DFT results

K3Sc3Se2STe3 [Cm] by HSE06 (remark: doubtful: it includes the strain energy of another functional's geometry) → energy relative to the composition-weighted average of KScSeTe and KScSTe in their R3m forms 0.594 meV/atom